{"compound": "P63mc 4H-SiC with 1.56% substitution of C by Mg (7.6×10²⁰ cm⁻³)", "system": "q = 0 dopants repeated periodically, hexagonal site bonded to 4 Si, r2SCAN lattice constants of the undoped host, Cₛ site symmetry, spin-orbit omitted", "method": "LAK on r2SCAN geometries", "remark": "not checked against measurements; another form is close in energy, and other methods may prefer it", "M_tot per dopant [μB]": 2, "local spin moment m_Mg [μB]": 0.10, "magnetic moment on the atoms neighboring Mg [μB]": 0.57}
{"compound": "aqueous etch step in which HF2⁻ breaks the Si-O bond of the Ga-silicate cluster SiF3-OGa(OH)2(H2O)", "system": "3 additional explicit H₂O, etchant at 1 mol L⁻¹, alternative pathway (associative) rather than the lowest found", "method": "ωB97M-V/SMD//B3LYP-D4", "remark": "this method missed its lab check; the metal has fewer neighbors than in many solids, so may react far more easily than its film; the metal may hold too few waters; forms with a further bridge, which can be much lower, were left out", "overall free-energy barrier ΔG‡ (25 °C, largest climb from the reactants or any earlier minimum) [kJ mol⁻¹]": 51.8}
{"compound": "BN", "space_group": "F-43m", "system": "Si on B's site next to a vacancy of B, in its lowest form at each charge", "method": "r2SCAN", "remark": "not checked against measurements", "acceptor ionization energy (0/1-) [eV]": 1.67, "pressure coefficient of the energy separation from the VBM up to the (0/-1) level [meV/GPa]": 3, "linear pressure coefficient of E_CBM − ε(0/-1) [meV/GPa]": 1}
{"compound": "cubic scandium oxide", "system": "Co_{Sc} center, Wyckoff 8a site, 6-fold coordinated by O, mean neighbour distance 2.12 Å", "method": "DD-RSH-CAM", "remark": "the carriers may be the host's own; a charge may not be stable; a further charge may be stable; this method missed its lab check", "most positive stable charge [e]": 4}
{"compound": "amorphous SiO2 with 4.1 OH per nm²", "system": "gain peak (mostly the antisymmetric deformation of CH3 bonded to C) in the infrared difference spectrum (after less before, reacting groups only, field normal to the surface, 20 cm-1 line width) of the step O-H* + O-Si(nPr)Cl2* → (O)2Si(nPr)Cl* + HCl (earlier: Si(nPr)Cl3 binds at O-H and loses Cl as HCl), 1.5 nm² cell", "method": "r2SCAN+rVV10", "remark": "such values missed their lab check in r2SCAN+rVV10; one small patch, and a learned potential made the glass; the product may have lower forms", "ν̃_harm [1/cm]": 1495}
{"compound": "Ru(0001) with hcp-site O at one-quarter-monolayer coverage in a (2×2) arrangement", "system": "band of the bend of CH bonded to two C and Pt (mixed with the rock of CH3 bonded to Pt; the 5th highest in wavenumber of 5 such; 3 modes per cell) at the reacting site after the step Pt(MeCp)Me3 → C9H15Pt* + H* (Pt(MeCp)Me3 dissociates at a C-H bond of the ring's methyl), cell covering 1.0 square nanometres", "method": "PBEsol", "remark": "not checked against measurements; the product may have lower forms", "infrared intensity per cell for polarization perpendicular to the surface [km/mol]": 13}
{"compound": "tetragonal hafnium oxide", "system": "Cd_{Hf} center", "method": "HSE06", "shortest Cd–O separation, defect charge 0 [Å]": 2.21, "cadmium displacement from the lattice site in the 0 charge state [Å]": 0.13, "shortest Cd–O separation, defect charge -2 [Å]": 2.23, "cadmium displacement from the lattice site in the -2 charge state [Å]": 0.01}
{"compound": "B diffusion into the stepped Rh(211) surface", "system": "from the most stable adsorbed state of B to its most stable absorbed state at depth ≤ 2.15 Å, at 1.4 atoms/nm²", "method": "rev-vdW-DF2", "remark": "not checked against measurements", "ZPE-uncorrected overall barrier [eV]": 1.09, "zero-point energy correction to the barrier [eV]": -0.02, "prefactor of the rate constant at 300 °C [s⁻¹]": 7.8e+12}
{"compound": "In2O3 with an amorphous structure", "system": "In atom (bonded to 5 O; 3.75 Å from the defect) at an O vacancy with one H 3.8 Å away (charge -1; as H on metal; the missing O was bonded to 3 In; the metals nearest to the vacant site are In at 1.8 Å, In at 1.9 Å, In at 2.2 Å, In at 3.5 Å and In at 3.5 Å)", "method": "r2SCAN", "remark": "not checked against measurements; a learned potential made the glass; it may ionize in a larger cell; metals trap two of the electrons, and in HSE06 such forms are almost never as stable as charge +1; without the cell's charged background, about 0.2 eV higher per unit of positive charge; with the core hole its sign may differ", "initial-state In 1s core-level shift (CLS) from the mean In binding energy in the defect-free film [eV]": 0.27, "initial-state ΔBE(In 1s) vs. the same atom without the defect [eV]": -0.12}
{"compound": "hydrogen interstitial near the interface between orthorhombic Hf0.5Zr0.5O2(100) and amorphous SiO2", "system": "2.3 Å into orthorhombic Hf0.5Zr0.5O2 from interface 1, bonded to 1 O in charge state +1 and to 1 Si in charge state -1", "method": "HSE06", "remark": "one site in one model; the H stays a proton, with its electrons on the stack's own atoms; its depth differs with its charge; this method missed its lab check", "effective electron correlation energy, U_eff, of the defect in charge state 0 [eV]": -3.48}
{"compound": "wurtzite Al0.67Sc0.33N with As on 8.33% of the anion sites", "system": "stress-free, one quasi-random Al32Sc16N44As4 cell, single domain", "method": "PBEsol", "remark": "not checked against measurements", "elastic tensor component C11 [GPa]": 268, "elastic tensor component C12 [GPa]": 137, "elastic tensor component C13 [GPa]": 109, "elastic tensor component C33 [GPa]": 229, "elastic tensor component C44 [GPa]": 79}
{"compound": "antiferrodistortive strontium titanate", "system": "Na_{Sr}-Na_{Sr} complex, charge -1, spin 1/2, about C1 symmetry, nucleus: O with 2 Ti at 1.89 to 2.08 Å and 2 Sr at 2.63 to 2.73 Å, 2.65 Å from the atom with the most spin, mean of 2 alike", "method": "PBEsol on HSE06 geometries", "remark": "this charge is never the stable one; some of the distortion may be the host's own", "a_iso(¹⁷O) [MHz]": -5.54, "anisotropic ¹⁷O hyperfine coupling constant b (A∥ = a + 2b) [MHz]": -14.2, "eQV_zz/h at the ¹⁷O nucleus [MHz]": -1.57, "N↑ − N↓ in the atom's Voronoi cell [electrons]": 0.092}